DFT results

## baddeleyite (zirconia), Sn-for-Zr substitution (SnZr), charge +1, spin 1/2, about C1 symmetry, nucleus: Zr with 7 O at 2.04 to 2.25 Å, 2.22 Å from the atom with the most spin
r2SCAN on HSE06 geometries results
remark: the isotropic part lacks core polarization; in a test radical the isotropic part was over 25% off the all-electron value
b(⁹¹Zr) (axial hf coupling, A∥ = a + 2b): 0.42 MHz